zincblende gallium arsenide, B-Te pair (B_Ga–Te_As), charge +1, atom: Te with 1 B at 2.39 Å and 3 Ga at 2.72 Å, part of the defect
functional: HSE06 ΔSCF on r2SCAN geometries
remark: such values missed their lab check, which had only other elements; one k-point can split like atoms by about 0.3 eV
Te 3d XPS chemical shift vs. Te on the As site (q = +1): 0.19 eV

zinc-blende CdTe [F-43m], Ru on Cd's site, charge +2, atom: Te with 1 Ru at 2.55 Å and 3 Cd at 2.98 Å, 2.6 Å from the defect
functional: PBEsol ΔSCF on r2SCAN geometries
remark: such values missed their lab check, which had only other elements; less sure, as charge may have moved towards the hole
Te 3d core-level binding energy shift from the defect-free crystal: 0.76 eV